Formula	Symmetry	System	Functional	Calculated band gap [eV]	lab value
Cl1 I1 Li1	P1	-	HISS	3.11	-
Cs2SiGeH6	Pm	-	HSE06	2.95	-
Br2 Cl4 K2 Mn1	I4/mmm	-	HSE06	1.35	-
indium aluminum nitride InAlN2	P3m1	ε_[1-100] = +1.6%, uniaxial	DD-r2SCANH	2.36	Al0.5In0.5N (alloy, wurtzite, P63mc): optical gap 2.56 eV (film, sputtered on sapphire, degenerate n-type 10^20-10^21 cm-3, Burstein-Moss shifted)
MgCd2Se2Te	Cmc21	-	PBEsol0	2.01	-
Be2 Bi3 Sb1 Si2	C2	-	HSE06	0.70	-
Ge1 O4 Ti1	Cmmm	under 10 GPa	TPSSh	2.36	-
F8 Mg1 O2 Ta1 V1	Cm	-	DD-RSH-CAM	7.90	-